First-principles data

| formula | space group | system | functional | remark | result |
|---|---|---|---|---|---|
| C24H15PF6O8S8 | P-1, #2 | - | LDA | doubtful: the gap is so narrow that the bands may be crossed or inverted | computed lowest direct band-gap energy E_dir 0.100 eV |
| C8H18N4O6 | P21/c, #14 | at p = 2 GPa | r2SCAN+rVV10 | doubtful | direction-averaged hole mass mh (harmonic mean) 5.762 m0 |
| TlAgMnSnI6 | R3, #146 | - | MS2 | - | net magnetization 0.5 μB per atom |
| Fe-Pd-Mn compound FePd4Mn4 | C2/m, #12 | - | PBEsol | not the ground state | N(E) within ~0.2 eV of EF 0.861 states/eV per atom; spin polarization near the Fermi level -57.40 %; largest local magnetic moment (spin contribution) 3.695 μB |